Simulation summary

HSE06 + one-dimensional multiphonon theory gives a substitutional carbon impurity at the aluminum site in AlN (aluminum nitride) (total magnetization (μB): 1 for q = 0, 0 for q = -1) (remark: from an extrapolated curve; other routes probably dominate; such values missed their lab check badly, and real capture can be far faster) a direct multiphonon-emission cross section for valence-band hole capture at 300 K, q = -1 of 3.1e-20 cm², a direct multiphonon-emission cross section for valence-band hole capture at 150 K, q = -1 of 3.4e-20 cm², a direct multiphonon-emission cross section for valence-band hole capture at 450 K, q = -1 of 6.8e-20 cm², a hole trapping coefficient at 300 K via direct multiphonon emission, trap charge state -1 prior to capture of 2.9e-13 cm³/s and a thermal activation energy of σp near 300 K, hole capture by the defect in charge state -1 of 0.03 eV. r²SCAN + one-dimensional multiphonon theory with HSE06 coupling predicts that F on N's site next to Mn on Ga's site in wurtzite GaN (P63mc) (net spin 4 μB at charge +2 and 5 μB at charge +1) (remark: from an extrapolated curve; other routes probably dominate; such values missed their lab check badly, and real capture can be far faster) has an electron-capture cross section of the +2 charge state at 300 K, direct multiphonon process of 2.9e-18 cm². HSE06 + one-dimensional multiphonon theory predicts that an interstitial nitrogen atom in 3C-silicon carbide (total magnetization (μB): 0 for q = +1, 1 for q = 0) (remark: the spin is unsure; other routes probably dominate; such values missed their lab check badly, and real capture can be far faster) has an electron-capture cross section of the +1 charge state at 300 K, direct multiphonon process of 2.4e-21 cm², an electron-capture cross section of the +1 charge state at 150 K, direct multiphonon process of 3.7e-21 cm², an electron-capture cross section of the +1 charge state at 450 K, direct multiphonon process of 2.3e-21 cm², a direct multiphonon electron capture coefficient at 300 K for the defect in charge state +1 of 5e-14 cm³/s and an apparent activation energy for thermally activated electron capture, from σn(T) near 300 K, capture at charge +1 of -0.01 eV. HISS + one-dimensional multiphonon theory with HSE06 coupling gives a substitutional rhodium impurity at the gallium site in GaP (gallium phosphide) (total magnetization (μB): 1 for q = +1, 0 for q = 0) (remark: the spin is unsure; a lower electronic state was found; the carrier changes its orbital on the way; such values missed their lab check badly, and real capture can be far faster) a direct multiphonon-emission cross section for valence-band hole capture at 300 K, q = 0 of 1e-15 cm². DD-r²SCAN + one-dimensional multiphonon theory with HSE06 coupling gives Os on Ga's site in zinc-blende GaAs (F-43m) (net spin 0 μB at charge +1 and 1 μB at charge 0) (remark: from an extrapolated curve; other routes probably dominate; such values missed their lab check badly, and real capture can be far faster) an electron-capture cross section of the +1 charge state at 300 K, direct multiphonon process of 1.9e-19 cm². DD-r²SCAN + one-dimensional multiphonon theory with HSE06 coupling predicts that a substitutional iridium impurity at the titanium site in rutile (titanium dioxide) (total magnetization (μB): 0 for q = -1, 1 for q = -2) (remark: depends on the cell's size; from an extrapolated curve; such values missed their lab check badly, and real capture can be far faster) has an electron-capture cross section of the -1 charge state at 300 K, direct multiphonon process of 1e-15 cm². r²SCAN + one-dimensional multiphonon theory with HSE06 coupling gives a substitutional vanadium impurity at the yttrium site in cubic yttria (Ia-3) (Y site with O coordination number 6 and average bond distance 2.28 Å, supercell moment 1 μB for charge +1, 2 μB for charge 0) (remark: a real capture probably passes through an excited state; the host also self-traps holes; such values missed their lab check badly, and real capture can be far faster) a direct multiphonon-emission cross section for valence-band hole capture at 300 K, q = 0 of 3e-18 cm². DD-r²SCAN + one-dimensional multiphonon theory with HSE06 coupling gives a substitutional gallium impurity at the zirconium site in monoclinic zirconium dioxide (P21/c) (M_tot = 2 μ_B at q = +1, M_tot = 1 μ_B at q = 0, metastable state at q = +1) (remark: the same atoms are lower as another defect; the host also self-traps holes; from an extrapolated curve; near or past the s-wave limit, so it only shows fast capture; such values missed their lab check badly, and real capture can be far faster) a direct multiphonon-emission cross section for valence-band hole capture at 300 K, q = 0 of 8.7e-14 cm². DD-r²SCAN + one-dimensional multiphonon theory with HSE06 coupling gives Ni on Sn's site in rutile SnO2 (P42/mnm) (net spin 0 μB at charge 0 and 1 μB at charge -1, in a metastable form at charge -1) (remark: a lower electronic state was found; from an extrapolated curve; depends on where the coupling is taken; such values missed their lab check badly, and real capture can be far faster) an electron-capture cross section of the 0 charge state at 300 K, direct multiphonon process of 3.2e-21 cm². r²SCAN + one-dimensional multiphonon theory with HSE06 coupling predicts that a substitutional silver impurity at the aluminum site in α-aluminum oxide (R-3c) (total magnetization (μB): 2 for q = 0, 1 for q = -1) (remark: other routes probably dominate; depends on where the coupling is taken; such values missed their lab check badly, and real capture can be far faster) has a direct multiphonon-emission cross section for valence-band hole capture at 300 K, q = -1 of 6.2e-21 cm². r²SCAN + one-dimensional multiphonon theory with HSE06 coupling predicts that a substitutional carbon impurity at the silicon site in beta-silicon nitride (total magnetization (μB): 0 for q = 0, 1 for q = -1) (remark: one charge is never the lowest (negative U); from an extrapolated curve; such values missed their lab check badly, and real capture can be far faster) has an electron-capture cross section of the 0 charge state at 300 K, direct multiphonon process of 5.1e-15 cm². HISS + one-dimensional multiphonon theory with HSE06 coupling predicts that Ge on Si's site next to Pt on Si's site in diamond cubic Si (Fd-3m) (net spin 0 μB at charge +2 and 1 μB at charge +1) (remark: the pair isn't bound at some charges; such values missed their lab check badly, and real capture can be far faster) has a direct multiphonon-emission cross section for valence-band hole capture at 300 K, q = +1 of 4.5e-16 cm². HSE06 + one-dimensional multiphonon theory gives a complex of a missing gallium atom and a substitutional sulfur impurity at the oxygen site in β-gallium(III) oxide (C2/m) (Ga site with 4 O neighbours at a mean 1.84 Å and O site with 3 Ga neighbours at a mean 1.91 Å, magnetic moment 1 μ_B at q = -2 and 0 μ_B at q = -3) (remark: one charge is never the lowest (negative U); the host also self-traps holes; from an extrapolated curve; other routes probably dominate; such values missed their lab check badly, and real capture can be far faster) a direct multiphonon-emission cross section for valence-band hole capture at 300 K, q = -3 of 1.3e-22 cm², a direct multiphonon-emission cross section for valence-band hole capture at 150 K, q = -3 of 1.3e-23 cm², a direct multiphonon-emission cross section for valence-band hole capture at 450 K, q = -3 of 2.1e-21 cm², a hole trapping coefficient at 300 K via direct multiphonon emission, trap charge state -3 prior to capture of 7.8e-16 cm³/s and a thermal activation energy of σp near 300 K, hole capture by the defect in charge state -3 of 0.15 eV. DD-r²SCAN + one-dimensional multiphonon theory with HSE06 coupling gives a fluorine self-interstitial in fluorite calcium fluoride (total magnetization (μB): 0 for q = +1, 1 for q = 0) (remark: the spin is unsure; may be a broken-symmetry spin state; one vibration describes it poorly; from an extrapolated curve; such values missed their lab check badly, and real capture can be far faster) a direct multiphonon-emission cross section for valence-band hole capture at 300 K, q = 0 of 1.1e-14 cm². HSE06 + one-dimensional multiphonon theory gives Sc on Si's site in Si2N2O (Cmc21) (net spin 1 μB at charge 0 and 0 μB at charge -1) (remark: from an extrapolated curve; near or past the s-wave limit, so it only shows fast capture; such values missed their lab check badly, and real capture can be far faster) a direct multiphonon-emission cross section for valence-band hole capture at 300 K, q = -1 of 2.6e-12 cm², a direct multiphonon-emission cross section for valence-band hole capture at 150 K, q = -1 of 5.4e-12 cm², a direct multiphonon-emission cross section for valence-band hole capture at 450 K, q = -1 of 1.6e-12 cm², a hole trapping coefficient at 300 K via direct multiphonon emission, trap charge state -1 prior to capture of 2e-05 cm³/s and a thermal activation energy of σp near 300 K, hole capture by the defect in charge state -1 of -0.03 eV. HSE06 + one-dimensional multiphonon theory predicts that a complex of a substitutional phosphorus impurity at the silicon site and a substitutional boron impurity at the silicon site in alpha-quartz silica (P3221) (M_tot = 1 μ_B at q = -1, M_tot = 0 μ_B at q = -2, metastable state at q = -2) (remark: one charge is never the lowest (negative U); the pair isn't bound at some charges; the repulsion is overstated; such values missed their lab check badly, and real capture can be far faster) has an electron-capture cross section of the -1 charge state at 300 K, direct multiphonon process of 5.4e-20 cm², an electron-capture cross section of the -1 charge state at 150 K, direct multiphonon process of 1e-21 cm², an electron-capture cross section of the -1 charge state at 450 K, direct multiphonon process of 4e-19 cm², a direct multiphonon electron capture coefficient at 300 K for the defect in charge state -1 of 9.1e-13 cm³/s and an apparent activation energy for thermally activated electron capture, from σn(T) near 300 K, capture at charge -1 of 0.14 eV. HISS + one-dimensional multiphonon theory with HSE06 coupling gives a substitutional iron impurity at the hafnium site in HfZrO4 (HZO) (Pc) (total magnetization (μB): 5 for q = +1, 6 for q = 0) (remark: the same atoms are lower as another defect; the spin is unsure; the host also self-traps holes; such values missed their lab check badly, and real capture can be far faster) a direct multiphonon-emission cross section for valence-band hole capture at 300 K, q = 0 of 1.1e-15 cm². HISS + one-dimensional multiphonon theory with HSE06 coupling gives a complex of a missing gallium atom and a substitutional hafnium impurity at the indium site in InGaZnO4 (IGZO) (P2/m) (ordered cation arrangement, In site with 6 O at 2.19 Å on average, magnetization 0 μB in charge state +2, 1 μB in charge state +1, metastable geometry in both charge states +2 and +1) (remark: the same atoms are lower as another defect; the spin is unsure; may be a broken-symmetry spin state; an unsure charge correction; from an extrapolated curve; other routes probably dominate; depends on where the coupling is taken; such values missed their lab check badly, and real capture can be far faster) an electron-capture cross section of the +2 charge state at 300 K, direct multiphonon process of 2e-19 cm².